Simulation summary

amorphous HfO₂ on an amorphous In₃GaZn₂O₈ substrate, O atom (bonded to 1 Zn at 1.98 Å and 3 Hf at 2.06 to 2.55 Å; 2.1 Å from the defect's centre; 1.8 Å into the amorphous HfO2 from the interface) at an O vacancy (charge 0; 0.1 Å into the amorphous HfO2 from the interface) in a stack; HSE06 ΔSCF (remark: atoms' shifts narrowly missed their lab check; one small model of the interface); O 1s core-level shift relative to the same atom in the defect-free structure 0.06 eV
amorphous HfO2 on amorphous InGa3Zn2O8, O atom (bonded to 1 H at 1.00 Å, 1 Ga at 1.81 Å and 1 In at 2.16 Å; bonded to the added H; 3.6 Å into the amorphous InGa3Zn2O8 from the interface) at N on O's site with added H (charge 0; 4.9 Å into the amorphous InGa3Zn2O8 from the interface) in a stack; HSE06 ΔSCF (remark: atoms' shifts narrowly missed their lab check; one small model of the interface; includes a wider rearrangement of the stack); O 1s core-level shift relative to the same atom in the defect-free structure 0.97 eV
bare Mo(110) surface, O atom (in C11H10Co2O5; bonded to C, and to 2 Mo of the surface) of the adsorbed product of the step CCTBA → CO* + C11H10Co2O5* (CCTBA dissociates at its Co-C bond), θ = 0.89 nm⁻²; RPBE ΔSCF on r²SCAN+rVV10 geometries (remark: not checked against measurements; the product may have lower forms); ΔEB(O 1s) + Φ(adsorbate-free surface), relative to gaseous Co2(CO)6(HC≡CtBu), O bonded to C -3.55 eV
Ge(001) with an overlayer of GeO₂, O atom (bonded to 2 Ge at 1.72 to 1.79 Å with an angle of 136°; 4.2 Å from the defect's centre; 1.5 Å into the amorphous GeO2 from the interface) at interstitial H (charge -1; 3.9 Å into the amorphous GeO2 from the interface) in a stack; HSE06 ΔSCF (remark: atoms' shifts narrowly missed their lab check; one small model of the interface; a bond of the stack has broken); O 1s core-level shift relative to the same atom in the defect-free structure -0.37 eV
amorphous 3:2:1 indium-gallium-zinc oxide, O atom (neighbours Ga at 1.85 Å (which has 4 O), Zn at 1.94 Å (4 O), In at 2.24 Å (5 O); 2.51 Å from the defect) at an O vacancy with one H 2.8 Å away (charge -1; as H on metal; the missing O was bonded to 4 In; the metals nearest to the vacant site are In at 1.7 Å, In at 2.0 Å, In at 2.2 Å, In at 2.4 Å and Ga at 3.4 Å); LAK ΔSCF on r²SCAN geometries (remark: not checked against measurements; a learned potential made the glass; it may ionize in a larger cell; metals trap two of the electrons, and in HSE06 such forms are almost never as stable as charge +1; without the cell's charged background, about 0.2 eV higher per unit of positive charge); O 1s core-level shift (CLS) from the mean O binding energy in the pristine film -0.46 eV
amorphous ZrO₂ on an amorphous Al₂O₃ substrate, O atom (bonded to 3 Al at 1.76 to 1.90 Å; 2.8 Å from the defect's centre; 2.7 Å into the amorphous Al2O3 from the interface) at an O vacancy (charge +2; 4.2 Å into the amorphous Al2O3 from the interface) in a stack; PBEsol ΔSCF on HSE06 geometries (remark: atoms' shifts narrowly missed their lab check; one small model of the interface; includes a wider rearrangement of the stack); O 1s core-level shift relative to the same atom in the defect-free structure 0.87 eV; O 1s ΔBE, initial-state part (with defect minus without, same atom) 0.81 eV; ΔEB^final(O 1s), screening term only, vs. the same atom without the defect 0.06 eV
amorphous 2:1:3 indium-gallium-zinc oxide, O atom (neighbours Ga at 1.87 Å (which has 4 O), Ga at 1.92 Å (4 O), Zn at 2.00 Å (4 O); 1.8 Å from the defect) at an O vacancy (charge +2; the missing O was bonded to 1 In, 1 Ga and 2 Zn; nearest metals Zn at 2.2 Å, Ga at 2.3 Å, Zn at 2.4 Å, In at 2.6 Å and Zn at 3.4 Å); LAK ΔSCF on r²SCAN geometries (remark: not checked against measurements; a learned potential made the glass; without the cell's charged background, about 0.2 eV higher per unit of positive charge); O 1s core-level shift (CLS) from the mean O binding energy in the pristine film 0.45 eV
amorphous 1:3:6 indium-gallium-zinc oxide, O atom (of a hydroxyl; neighbours Zn at 1.94 Å (which has 5 O), In at 2.19 Å (4 O), Ga at 2.32 Å (5 O); H at 0.988 Å; 0.99 Å from the defect) at interstitial H (charge -1; as a hydroxyl; nearest metals Zn at 2.4 Å, Zn at 2.4 Å, Ga at 2.6 Å, In at 2.7 Å and Ga at 3.0 Å); HSE06 ΔSCF on r²SCAN geometries (remark: a learned potential made the glass; metals trap two of the electrons, and in HSE06 such forms are almost never as stable as charge +1; includes a lasting rearrangement of the glass; without the cell's charged background, about 0.2 eV higher per unit of positive charge); O 1s core-level shift (CLS) from the mean O binding energy in the pristine film 0.34 eV